Simulation summary

Task: estimate the r²SCAN+rVV10 result for Mo(CO)6 adsorbed on amorphous HfO2 with 6.7 F per nm² (coverage 0.84 per nm², intact) (remark: not checked against measurements; one small patch, and a learned potential made the glass; the surface is metastable, as it has a lower form).
Answer: ΔE_ads (negative means binding) -0.98 eV